DFT results

PBEsol predicts that Mn substituting for Sn (Mn_{Sn}) in stannite copper cadmium tin sulfide (#121) (1 of 4 replaced) has a substitution energy of 0.21 eV. optB88-vdW gives BaCuMnSe3(110) surface (#63) (slab thickness = 3.8 Å) a net magnetic moment μ of 0.67 μB/atom. HSE06 predicts that Zn substituting for Si (Zn_{Si}) in beta-zirconium monosilicide (1 of 12 replaced) has an average DOS within approximately ±0.4 eV of the Fermi level of 0.270 states/eV per atom. HSE06 predicts that SrCa3O12 (#5) has a mean separation ⟨d⟩ between strontium and its 12 closest neighbors of 2.750 angstrom and a mean separation ⟨d⟩ between calcium and its 12 closest neighbors of 2.679 angstrom.